Simulation summary

When a Zr–Li defect pair (Zr_Si–Li_i) in alpha-quartz SiO2 (P3221) (in its lowest form at each charge) is calculated with DD-r2SCAN (remark: the supercell may bias an open shell's anisotropy; not checked against measurements), the slope of the formation energy with tensile biaxial strain in the (001) plane (charge 0) is -251 meV/%, the slope of the formation energy with tensile strain under uniaxial stress along [100] (charge 0, minimum over orientations) is -148 meV/% and the slope of the formation energy with tensile strain under uniaxial stress along [100] (charge 0, maximum over orientations) is -26 meV/%. We ran DD-r2SCAN on a N–N defect pair (NO–NO) in monoclinic HfO2 (in its lowest form at each charge) (remark: the supercell may bias an open shell's anisotropy; not checked against measurements) and found that its slope of the formation energy with tensile biaxial strain in the (001) plane (charge +3, Fermi level at the valence band top) is -23 meV/% and its slope of the formation energy with tensile strain under uniaxial stress along [100] (charge +3, Fermi level at the valence band top) is 42 meV/%. When a Cl–Nb defect pair (ClO–NbZr) in monoclinic ZrO2 (in its lowest form at each charge) is calculated with DD-r2SCAN (remark: the supercell may bias an open shell's anisotropy; not checked against measurements), the slope of the formation energy with tensile biaxial strain in the (001) plane (charge +1, Fermi level at the valence band top) is -186 meV/% and the slope of the formation energy with tensile strain under uniaxial stress along [100] (charge +1, Fermi level at the valence band top) is 45 meV/%.